First-principles data

When Mg3Pd3As4 (P-43m) (+1.6% uniaxial strain along [111]) is calculated with DFT (PBEsol), the volume is 20.9 Å³ per atom.